DFT results

* adsorbate-free Ir(111), surface Ir atom (bonded to 9 Ir, and to C of the adsorbate; 0.1 Å above the adsorbate-free surface's top heavy atom) beside intact adsorbed pyridine, coverage 0.98 per nm²: r²SCAN+rVV10 shortest Ir-Ir bond distance 2.70 Å, largest bonded Ir–Ir distance 2.77 Å, Ir(surface)-C(adsorbate) bond distance 2.17 Å